Calculated properties

According to transition-state theory on rev-vdW-DF2//r²SCAN+rVV10, diethyl sulfide adsorbed on OH-terminated amorphous SiO2 (4.1 OH nm⁻²) (1.45 nm² slab cell, gas phase at 10 Pa) (remark: not checked against measurements; one patch of a glass that a learned potential made; the slab has a lower form) has a log10 of the equilibrium fractional coverage by the intact molecule, ignoring reactions (250 °C) of -3.5.
At the transition-state theory on rev-vdW-DF2//r²SCAN+rVV10 level, MoO2Cl2 adsorbed on a full inhibitor layer of benzotriazole (bound by benzotriazole + NH2* → C6H4N3* + NH3; 3.4 per nm²), less one molecule per cell, on amorphous Si3N4 with 4.3 NH2 and 4.3 NH per nm² (1.16 nm² cell, gas at 10 Pa) (remark: not checked against measurements; one patch of a glass that a learned potential made; the slab has a lower form; with estimated vibrations) shows a log10 of the equilibrium fractional coverage by the intact molecule, ignoring reactions (400 °C) of -6.7.
According to transition-state theory on rev-vdW-DF2//r²SCAN+rVV10, HfCl4 adsorbed on tungsten (110) surface with an ordered (2×1) oxygen adlayer in three-fold hollows at half-monolayer coverage (1.13 nm² slab cell, gas phase at 10 Pa) (remark: not checked against measurements) has a log10 of the equilibrium fractional coverage by the intact molecule, ignoring reactions (250 °C) of 0.0.
According to transition-state theory on optB88-vdW//r²SCAN+rVV10, bis(cyclopentadienyl)ruthenium adsorbed on a full inhibitor layer of acetylacetone (enol) (bound by Hacac → C5H7O2* + ½ H2; 2.5 per nm²), less one molecule per cell, on clean (0001) facet of Ru (1.57 nm² slab cell, gas phase at 10 Pa) (remark: not checked against measurements; with estimated vibrations) has a log10 of the equilibrium fractional coverage by the intact molecule, ignoring reactions (250 °C) of -4.8.
According to transition-state theory on rev-vdW-DF2//r²SCAN+rVV10, bis(ethylcyclopentadienyl)ruthenium adsorbed on a full inhibitor layer of chlorotrimethylsilane (bound by SiMe3Cl → SiC3H9* + Cl*; 2.2 per nm²), less one molecule per cell, on clean TiN(100) (1.78 nm² slab cell, gas phase at 10 Pa) (remark: not checked against measurements; with estimated vibrations) has a log10 of the equilibrium fractional coverage by the intact molecule, ignoring reactions (250 °C) of -2.2.
According to transition-state theory on r²SCAN+rVV10, MoO2Cl2 adsorbed on a full inhibitor layer of bis(dimethylamino)dimethylsilane (bound by SiMe2(NMe2)2 + H* → SiC4H12N* + C2H7N; 1.8 per nm²) on OH-terminated amorphous Al2O3 (7.2 OH nm⁻²) (1.11 nm² slab cell, gas phase at 10 Pa) (remark: not checked against measurements; one patch of a glass that a learned potential made; the slab has a lower form; with estimated vibrations) has a log10 of the equilibrium fractional coverage by the intact molecule, ignoring reactions (400 °C) of -2.5.
According to transition-state theory on r²SCAN+rVV10, tricarbonyl(2,3-dimethylbutadiene)ruthenium adsorbed on a full inhibitor layer of acetylacetone (enol) (bound by Hacac → C5H7O2* + ½ H2; 2.7 per nm²), less one molecule per cell, on bare Cu(111) (1.48 nm² cell, gas at 10 Pa) (remark: not checked against measurements; the inhibitors move aside, over an unknown barrier; with estimated vibrations) has a log10 of the equilibrium fractional coverage by the intact molecule, ignoring reactions (250 °C) of -5.4.
At the transition-state theory on ωB97M-V//r²SCAN+rVV10 level, HfCl4 adsorbed on a full inhibitor layer of bis(dimethylamino)dimethylsilane (bound by SiMe2(NMe2)2 + H* → SiC4H12N* + C2H7N; 1.7 per nm²), less one molecule per cell, on OH-terminated amorphous HfO2 (6.7 OH nm⁻²) (1.19 nm² slab cell, gas phase at 10 Pa) (remark: not checked against measurements; one patch of a glass that a learned potential made; with estimated vibrations) shows a log10 of the equilibrium fractional coverage by the intact molecule, ignoring reactions (250 °C) of 0.0.